With r2SCAN+rVV10, we obtain for HfI4 adsorbed on a full inhibitor layer of butanethiol (bound by BuSH → C4H9* + S* + ½ H2; 2.7 per nm²) on W (110), bare (1.48 nm² supercell) (remark: not checked against measurements) a molecular adsorption energy (negative if bound) of -0.72 eV.
With r2SCAN+rVV10, we obtain for dimethylbis(methylcyclopentadienyl)hafnium adsorbed on OH-terminated amorphous HfO2 (6.7 OH nm⁻²) (1.19 nm² supercell) (remark: not checked against measurements; crowded by its periodic images; one patch of a glass that a learned potential made) a molecular adsorption energy (negative if bound) of -1.41 eV.
Calculations on trichloro(propyl)silane adsorbed on a-Si3N4 with an areal density of 4.3 per nm² for NH2 and 4.3 per nm² for NH (1.16 nm² supercell) with optB88-vdW//r2SCAN+rVV10 (remark: not checked against measurements; one patch of a glass that a learned potential made; the slab has a lower form) yield a molecular adsorption energy (negative if bound) of -0.82 eV.
With ωB97M-V//r2SCAN+rVV10, we obtain for aniline adsorbed on α-cristobalite SiO2(101) with a surface OCH3 density of 4.9 nm⁻² (1.63 nm² supercell) (remark: not checked against measurements) a molecular adsorption energy (negative if bound) of -0.65 eV.
Calculations on tricarbonyl(trimethylenemethane)ruthenium adsorbed on a full inhibitor layer of trimethoxy(propyl)silane (bound by Si(nPr)(OMe)3 → SiC5H13O2* + CH3O*; 1.7 per nm²) on clean TiN(100) (1.78 nm² supercell) with rev-vdW-DF2//r2SCAN+rVV10 (remark: not checked against measurements; its electronic state is in doubt) yield a molecular adsorption energy (negative if bound) of -0.43 eV.
With HSE06-D3(BJ)//r2SCAN+rVV10, we obtain for tricarbonyl(trimethylenemethane)ruthenium adsorbed on a full inhibitor layer of bis(dimethylamino)dimethylsilane (bound by SiMe2(NMe2)2 + H* → SiC4H12N* + C2H7N; 1.8 per nm²) on OH-terminated amorphous Al2O3 (7.2 OH nm⁻²) (1.11 nm² supercell) (remark: not checked against measurements; one patch of a glass that a learned potential made; the slab has a lower form) a molecular adsorption energy (negative if bound) of -0.57 eV.
Calculations on methoxo(methyl)bis(methylcyclopentadienyl)hafnium adsorbed on a full inhibitor layer of trimethoxy(propyl)silane (bound by Si(nPr)(OMe)3 → SiC6H15O3* + ½ H2; 1.9 per nm²) on Ru (0001), bare (1.57 nm² supercell) with rev-vdW-DF2//r2SCAN+rVV10 (remark: not checked against measurements) yield a molecular adsorption energy (negative if bound) of -0.67 eV.